Calculated properties

compound & case & theory & remark & result \\
\hline
Σ3 (112)[1-10] symmetric tilt grain boundary of CsCl-structured NiAl with O in interstitial sites & 4.98 solute atoms per nm² & r²SCAN + Landauer transport & this method missed its lab check on pure metals' clean boundaries & added area-specific resistance vs. the undoped boundary 0.61 fΩ m²; ASR (area-specific resistance) 0.900 fΩ m²; ⟨R⟩, average electron reflection probability 48.5 %; specific Landauer conductance (per unit area) 0.5387 ×10¹⁵ S/m² \\
O at the Σ7 (0001) twist grain boundary in hcp Ru & interstitial, 0.75 solute atoms per nm² & LAK + Landauer transport & the same calculation in r2SCAN missed its lab check on pure metals' clean boundaries; the solute changed the boundary's structure; may not be converged & added area-specific resistance vs. the undoped boundary -0.026 fΩ m²; ASR (area-specific resistance) 0.607 fΩ m²; ⟨R⟩, average electron reflection probability 50.7 %; specific Landauer conductance (per unit area) 0.8352 ×10¹⁵ S/m² \\
Sc substituting for Al at the asymmetric 35.4° grain boundary (1 -4 1)/(-11 -4 5) (Σ27) in L12 Al3Sc & lowest arrangement found, 0.94 antisite atoms per nm² & r²SCAN + Landauer transport & this method missed its lab check on pure metals' clean boundaries; includes any change in the boundary's own structure & added area-specific resistance vs. the undoped boundary 0.027 fΩ m² \\
Si on the Ru site at the Σ3 (112)[1-10] symmetric tilt grain boundary of CsCl-type RuAl & 1.15 solute atoms per nm² & PBEsol + Landauer transport & the same calculation in r2SCAN missed its lab check on pure metals' clean boundaries; may not be converged & added area-specific resistance vs. the undoped boundary 0.231 fΩ m²; ASR (area-specific resistance) 0.853 fΩ m²; ⟨R⟩, average electron reflection probability 53.8 %; specific Landauer conductance (per unit area) 0.6305 ×10¹⁵ S/m² \\
F at the asymmetric 52.2° grain boundary (3 -4 0)/(2 -11 10) (Σ75) in fcc Ir & lowest arrangement found, 3.61 solute atoms per nm² & LAK + Landauer transport & the same calculation in r2SCAN missed its lab check on pure metals' clean boundaries; the solute changed the boundary's structure & added area-specific resistance vs. the undoped boundary 0.151 fΩ m²; ASR (area-specific resistance) 0.767 fΩ m²; electron reflection coefficient R (mean), (3 -4 0) side incidence 60.7 %; electron reflection coefficient R (mean), (2 -11 10) side incidence 60.1 %; specific Landauer conductance (per unit area) 0.7875 ×10¹⁵ S/m² \\
fcc Rh Σ5 (210)[001] symmetric tilt grain boundary with Sn segregant & substituting for Rh, 1.24 solute atoms per nm² & LAK + Landauer transport & the same calculation in r2SCAN missed its lab check on pure metals' clean boundaries; may not be converged & added area-specific resistance vs. the undoped boundary 0.068 fΩ m²; ASR (area-specific resistance) 0.370 fΩ m²; ⟨R⟩, average electron reflection probability 46.7 %; specific Landauer conductance (per unit area) 1.263 ×10¹⁵ S/m² \\
Mg substituting for Al at the (101)[010] symmetric tilt grain boundary in θ-CuAl2 & 1.08 solute atoms per nm² & r²SCAN + Landauer transport & this method missed its lab check on pure metals' clean boundaries; a lower structure of the clean boundary exists; may not be converged & added area-specific resistance vs. the undoped boundary 0.026 fΩ m²; ASR (area-specific resistance) 0.694 fΩ m²; ⟨R⟩, average electron reflection probability 40.4 %; specific Landauer conductance (per unit area) 0.5817 ×10¹⁵ S/m² \\
Cl at the Σ17 (410)[001] symmetric tilt grain boundary in fcc Cu & substituting for Cu, 1.26 solute atoms per nm² & PBEsol + Landauer transport & the same calculation in r2SCAN missed its lab check on pure metals' clean boundaries; may not be converged & added area-specific resistance vs. the undoped boundary 0.172 fΩ m²; ASR (area-specific resistance) 0.300 fΩ m²; ⟨R⟩, average electron reflection probability 25.5 %; specific Landauer conductance (per unit area) 0.8488 ×10¹⁵ S/m² \\
interstitial carbon at the asymmetric 48.9° Σ51 boundary (1 -4 0)/(-10 -2 7) in body-centred cubic molybdenum & site ranked 10 of 123 from the most stable by a learned potential, 0.81 solute atoms per nm² & PBEsol + Landauer transport & the same calculation in r2SCAN missed its lab check on pure metals' clean boundaries; the solute changed the boundary's structure & added area-specific resistance vs. the undoped boundary -0.016 fΩ m²; ASR (area-specific resistance) 0.966 fΩ m²; electron reflection coefficient R (mean), (1 -4 0) side incidence 55.9 %; electron reflection coefficient R (mean), (-10 -2 7) side incidence 53.6 %; specific Landauer conductance (per unit area) 0.5669 ×10¹⁵ S/m² \\
substitutional Ta on Co sites at the Σ11 (113)[1-10] STGB in fluorite CoSi2 & 1.07 solute atoms per nm² & LAK + Landauer transport & the same calculation in r2SCAN missed its lab check on pure metals' clean boundaries; may not be converged & added area-specific resistance vs. the undoped boundary 0.43 fΩ m²; ASR (area-specific resistance) 2.49 fΩ m²; ⟨R⟩, average electron reflection probability 66.4 %; specific Landauer conductance (per unit area) 0.2665 ×10¹⁵ S/m² \\
C-for-Si substitution at the (011) twin boundary of C54-TiSi2 & 0.88 solute atoms per nm², with a the shortest axis and c the longest & LAK + Landauer transport & the same calculation in r2SCAN missed its lab check on pure metals' clean boundaries; may not be converged & added area-specific resistance vs. the undoped boundary 0.039 fΩ m²; ASR (area-specific resistance) 0.850 fΩ m²; ⟨R⟩, average electron reflection probability 34.3 %; specific Landauer conductance (per unit area) 0.4040 ×10¹⁵ S/m² \\
interstitial C at the (111) twin boundary in MnP-type NiSi & 2.63 solute atoms per nm² & LAK + Landauer transport & the same calculation in r2SCAN missed its lab check on pure metals' clean boundaries; the functionals differ widely on the added resistance; may not be converged & added area-specific resistance vs. the undoped boundary -0.17 fΩ m²; ASR (area-specific resistance) 1.45 fΩ m²; ⟨R⟩, average electron reflection probability 46.9 %; specific Landauer conductance (per unit area) 0.3224 ×10¹⁵ S/m² \\
Co at the Σ3 (111)[1-10] STGB of W (bcc) & interstitial, 5.75 solute atoms per nm² & LAK + Landauer transport & the same calculation in r2SCAN missed its lab check on pure metals' clean boundaries; may not be converged & added area-specific resistance vs. the undoped boundary -0.23 fΩ m²; ASR (area-specific resistance) 1.44 fΩ m²; ⟨R⟩, average electron reflection probability 51.5 %; specific Landauer conductance (per unit area) 0.3576 ×10¹⁵ S/m² \\